| Crystal | Case | Theory | Remark | Result |
|---|---|---|---|---|
| otherwise H-covered Si(001)-2×1 | reaction Cl* + H* → HCl(g) (recombinative desorption) at the two atoms of one dimer (Si-Cl and Si-H), 2.36 nm² cell | HSE06-D3(BJ)//r²SCAN+rVV10 | r2SCAN+rVV10 missed its lab check on barriers; no saddle was found | activation barrier 3.02 eV |
| otherwise H-terminated Si(001)-(2×1) | reaction SnH4(g) → SnH3* + H* (dissociative adsorption) at the two atoms of one dimer (bare Ge and bare Ge), 2.36 nm² surface cell | HSE06-D3(BJ)//r²SCAN+rVV10 | r2SCAN+rVV10 missed its lab check on barriers | activation barrier (from the adsorbed state) 0.14 eV; transition-state energy (relative to the separated reactants) -0.47 eV; reverse barrier 1.85 eV |
| hydroxylated (101) face of α-cristobalite (SiO₂) bearing 4.9 Q³ silanols per nm² | etch step (*O)3Si(NH2) + HF(g) + H2O(g) → (*O)3SiF + H2O(g) + NH3(g) (HF replacing NH2, with H2O as the proton's relay), 1.63 nm² surface cell | r²SCAN+rVV10 | this method missed its lab check on barriers | activation barrier (from the adsorbed state) 0.46 eV; transition-state energy (relative to the separated reactants) -0.90 eV; reverse barrier (from the adsorbed products) 1.02 eV; overall barrier (largest rise from any state to a later one, desorption included) 1.30 eV |
| H-terminated 4H-SiC(000-1) with bilayer steps | reaction SiH4(g) + H* → SiH3* + H2(g) (exchange with a surface group; the molecule's Si atom gives one of its own H atoms to the leaving group, and takes the surface's) at a surface Si atom at a step's edge, 2.62 nm² surface cell | ωB97M-V//r²SCAN+rVV10 | not checked against measurements | activation barrier (from the adsorbed state) 2.48 eV; transition-state energy (relative to the separated reactants) 2.22 eV; reverse barrier (from the adsorbed products) 2.00 eV; overall barrier (largest rise from any state to a later one, desorption included) 2.48 eV |
| hydroxylated monoclinic ZrO2(-111), with 2.3 terminal OH, 2.3 bridging OH and 2.3 H2O per nm² | reaction O-H* + GaMe3 → O-GaMe2* + CH4 (first ligand exchange), 1.33 nm² surface cell | rev-vdW-DF2//r²SCAN+rVV10 | r2SCAN+rVV10 missed its lab check on barriers; other bonds change too | activation barrier (from the adsorbed state) 0.65 eV; overall barrier (largest rise from any state to a later one, desorption included) 0.65 eV |
| chlorine-passivated germanium (111) surface | reaction SiCl2(g) + Cl* → SiCl3* (insertion in a surface bond) at a surface Ge atom, 1.25 nm² surface cell | rev-vdW-DF2//r²SCAN+rVV10 | not checked against measurements | activation barrier (from the adsorbed state) 0.46 eV; transition-state energy (relative to the separated reactants) 0.21 eV; reverse barrier 1.56 eV; overall barrier (largest rise from any state to a later one) 0.46 eV |
| bare Cu(100) | etch step CF4(g) → CF3 (on 1 Cu) + F (on 2 Cu) (CF4 breaking its C-F bond), 1.01 nm² cell | r²SCAN+rVV10 | not checked against measurements | activation barrier (from the adsorbed state) 1.67 eV; transition-state energy (relative to the separated reactants) 1.45 eV; reverse barrier 1.97 eV; overall barrier (largest rise from any state to a later one) 1.67 eV |
| non-crystalline Si₃N₄ | reaction Si-N + NH3 → Si-NH2 + H-N of one molecule with one Si-N bond, one typical bond, r = 1.74 Å, θ(Si–N–Si) = 118°/124° to it, nearest neighbors of attacked Si: 4 N, of leaving N: 3 Si | r²SCAN on r²SCAN+rVV10 geometries | barely checked against measurements; a learned potential made the glass; other bonds change too; probably about 0.2 eV too low, to judge by coupled cluster on molecules; the highest of 2 saddles; includes the molecule's move from another atom, where it may react more easily; the attacked bond doesn't fully break; a higher saddle may lie on the way | activation barrier (from the molecule's lowest state beside the bond) 1.42 eV |
| TiN(100) (clean surface) | reaction CF3C2H4SH → C3H4F3S* + H* (by S-H scission, on the surface's metal atoms), 1.16 nm² supercell | RPBE//r²SCAN+rVV10 | r2SCAN+rVV10 missed its lab check on barriers; a structure isn't fully relaxed | activation barrier (from the adsorbed state) 0.58 eV; transition-state energy (relative to the separated reactants) 0.84 eV |
| clean (0001) surface of ruthenium | reaction TiCl4 → TiCl4* (between the inhibitors) at a full inhibitor layer of butanethiol (bound by BuSH → C4H9S* + ½ H2; 5.7 per nm²), less one molecule per cell,, 1.57 nm² supercell | optB88-vdW//r²SCAN+rVV10 | not checked against measurements; the adsorbed precursor is ionized, so this holds only at about one per cell; the inhibitors move aside, over an unknown barrier; the top may be a constrained point on the way into the layer | activation barrier (from the adsorbed state) 0.71 eV |